DFT results

According to HSE06, defect chalcopyrite CdAl2Te4 has a theoretical minimum direct energy gap of 2.58 eV and a theoretical energy gap including spin-orbit interaction of 2.28 eV.